{"formula": "SnGe12Si3", "sg": "Pm", "case": "boron incorporated on the germanium sublattice (BGe) (site 9 of 12), substitution level 1/24", "xc": "HSE06", "energy of substitution [eV]": 1.22}
{"formula": "Sn3CoIr2Sc3", "sg": "P-62m", "case": "zirconium incorporated on the scandium sublattice (ZrSc), substitution level 1/9", "xc": "PBEsol", "energy of substitution [eV]": -0.02}
{"formula": "Hf5TiN6", "sg": "P-6m2", "case": "Bi substituting for Hf (site 3 of 3), 1 in 20", "xc": "r²SCAN", "remark": "doubtful", "energy of substitution [eV]": 7.40}
{"formula": "Y5Ge3C", "sg": "P6_3/mcm", "case": "arsenic incorporated on the germanium sublattice (AsGe), substitution level 1/12", "xc": "PBEsol", "energy of substitution [eV]": -1.17}